Simulation summary

According to r2SCAN meta-GGA, Ir4VW3 in Imm2, orthorhombic (remark: doubtful: the cell and its end members may not have kept one structure) has a mixing energy relative to VIr and WIr in the Cmmm structure of 16.98 meV atom⁻¹.